Formula  Symmetry  Case  Functional  Result
Pd2Ti3W  Cmmm, orthorhombic  P = 3 GPa  DFT (LDA)  density of states within about 0.2 eV of the Fermi level 0.904 states/eV per atom
HgP2  I4122, tetragonal  -  DFT-HSE06  density of states within about 0.2 eV of the Fermi level 0.026 states/eV per atom
Au2CaPd3  P6/mmm, hexagonal  -  DFT-HSE06  density of states within about 0.2 eV of the Fermi level 0.312 states/eV per atom
Ag2CuNb  P4/mmm, tetragonal  constrained to the NbRu2Cu lattice  DFT-PBEsol  density of states within about 0.2 eV of the Fermi level 1.569 states/eV per atom; mean Fermi velocity 2.075 10⁵ m/s; spin polarisation near the Fermi level -7.42 %; largest spin moment on one atom 0.722 μB; Drude plasma energy (mean over directions) 4.642 eV; Drude plasma energy (in the basal plane) 4.360 eV
ordered Ba0.5Sr0.5Si2  Immm, orthorhombic  -  DFT (LDA)  density of states within about 0.2 eV of the Fermi level 0.506 states/eV per atom
BaCuZn  P-6m2, hexagonal  constrained to the BaAuCu lattice  vdW-DF2  density of states within about 0.2 eV of the Fermi level 0.734 states/eV per atom; mean Fermi velocity 4.844 10⁵ m/s
Ag3Sn  I4/mmm, tetragonal  -  DFT-HSE06  density of states within about 0.2 eV of the Fermi level 0.244 states/eV per atom; mean Fermi velocity 10.18 10⁵ m/s
AuC2Ca  Amm2, orthorhombic  constrained to the CaNiC2 lattice  vdW-DF3-opt1  density of states within about 0.2 eV of the Fermi level 0.184 states/eV per atom; mean Fermi velocity 5.719 10⁵ m/s